the reaction IrH(PF3)4* → Ir(PF3)4* + H* on Ir(111) precovered with 5.0 O per nm², 1.61 nm² cell by rev-vdW-DF2 (remark: this method puts whole depositions too far uphill; a pose with a barely broken bond is lower; an adsorbed state may be short-lived) → ΔE of reaction with adsorbates at infinite separation 0.13 eV
amorphous SiO2 with 4.1 OH per nm², reaction O-H* + O-GeBr3* → (O)2GeBr2* + HBr (later ligand exchange; following O-H* + GeBr4 → O-GeBr3* + HBr; the grafted Ge is bonded to one O of the surface), 1.45 nm² cell by HSE06-D3(BJ)//r2SCAN+rVV10 (remark: not checked against measurements; one patch of a glass that a learned potential made) → E(separated products) − E(initial state) 1.08 eV, reaction energy with the products still adsorbed 0.80 eV, desorption energy of the gas-phase product 0.28 eV
BH3(ads) → BH2(ads) + H(ads) on Mo(321) at a Br precoverage of 7.2 nm⁻², supercell area of 1.11 nm² by optB88-vdW//rev-vdW-DF2 (remark: not checked against measurements) → ΔE of reaction with adsorbates at infinite separation -0.47 eV
the reaction N2H4* → 2 NH2* on Ru(10-15) precovered with 1.8 (EtCp) per nm², 1.69 nm² cell by r2SCAN+rVV10//rev-vdW-DF2 (remark: not checked against measurements) → ΔE of reaction with adsorbates at infinite separation -2.93 eV
Si2H6* decomposition to 2 SiH3* on the acetylacetonate-covered Rh(211) surface (1.7 ligands/nm²), 1.78 nm² cell, acac: acetylacetonate by rev-vdW-DF2 (remark: not checked against measurements; it may split as it lands; an adsorbed state may be short-lived) → ΔE of reaction with adsorbates at infinite separation -4.54 eV
reaction dmbd* → CH3C(CH)C(CH2)CH3* + H* on Al/Ru-terminated RuAl(110), dmbd: 2,3-dimethylbutadiene by r2SCAN+rVV10//rev-vdW-DF2 (remark: not checked against measurements; the slab's lower magnetic state isn't used) → ΔE of reaction with adsorbates at infinite separation -0.32 eV
Si3H8* → SiH3SiH2* + SiH3* on Si-terminated NbSi2(10-12) with 3.9 N(CH3)2 nm⁻² preadsorbed, supercell area of 1.53 nm² by optB88-vdW//rev-vdW-DF2 (remark: not checked against measurements; an adsorbed state may be short-lived; it may split as it lands; the surface itself rearranges; the layer rearranges into a higher form than its reference, and a lower one may exist) → ΔE of reaction with adsorbates at infinite separation -0.58 eV
the reaction CH2CH* → CH2C* + H* on Hf/N-terminated HfN(100) by r2SCAN+rVV10//rev-vdW-DF2 (remark: not checked against measurements) → ΔE of reaction with adsorbates at infinite separation 0.43 eV